{"compound": "MgPo2", "space_group": "No. 136", "method": "rev-vdW-DF2", "density [g/cm³]": 7.09, "states at Fermi level [per eV per atom]": 0.954}
{"compound": "Tl2Ag2SnTe4", "space_group": "No. 21", "method": "r²SCAN+rVV10", "density [g/cm³]": 7.14, "energy above competing phases [meV/atom]": 100, "cohesive energy [eV/atom]": 2.87}
{"compound": "Th3AlH", "space_group": "No. 221", "method": "r2SCAN meta-GGA", "density [g/cm³]": 10.02, "energy above competing phases [meV/atom]": 125, "cohesive energy [eV/atom]": 4.95, "states at Fermi level [per eV per atom]": 0.70}
{"compound": "TiPdSb", "space_group": "F-43m", "method": "r2SCAN meta-GGA", "density [g/cm³]": 7.60, "energy above competing phases [meV/atom]": 82, "cohesive energy [eV/atom]": 4.34, "states at Fermi level [per eV per atom]": 0.74}
{"compound": "LiAlSnS4", "space_group": "No. 82", "method": "r2SCAN meta-GGA", "density [g/cm³]": 2.85, "energy above competing phases [meV/atom]": 37, "cohesive energy [eV/atom]": 3.91}
{"compound": "beta-Cu2HgI4", "space_group": "I-42m", "method": "r²SCAN+rVV10", "density [g/cm³]": 6.18, "energy above competing phases [meV/atom]": 5, "cohesive energy [eV/atom]": 2.36, "measured": "density = 6.116 g/cm³ (tetragonal (red))"}
{"compound": "Cs3RbO2", "space_group": "No. 166", "method": "r²SCAN+rVV10", "density [g/cm³]": 4.60, "energy above competing phases [meV/atom]": 16, "cohesive energy [eV/atom]": 2.64}
{"compound": "RaCa2", "space_group": "P63/mmc", "method": "r2SCAN meta-GGA", "density [g/cm³]": 3.08, "cohesive energy [eV/atom]": 1.84}
{"compound": "Zr2CO", "space_group": "R-3m", "method": "r2SCAN meta-GGA", "density [g/cm³]": 6.90, "cohesive energy [eV/atom]": 7.43, "states at Fermi level [per eV per atom]": 0.26}
{"compound": "NiSi4", "space_group": "R-3m", "method": "r2SCAN meta-GGA", "density [g/cm³]": 3.48, "energy above competing phases [meV/atom]": 35, "cohesive energy [eV/atom]": 4.84, "states at Fermi level [per eV per atom]": 0.15}
{"compound": "Hg3Cl2", "space_group": "No. 139", "method": "r²SCAN+rVV10", "density [g/cm³]": 7.06, "energy above competing phases [meV/atom]": 102, "cohesive energy [eV/atom]": 1.46}
{"compound": "La2W3O12", "space_group": "C2/c", "method": "r2SCAN meta-GGA", "density [g/cm³]": 6.56, "energy above competing phases [meV/atom]": -4, "cohesive energy [eV/atom]": 6.74, "measured": "density = 6570 kg/m³"}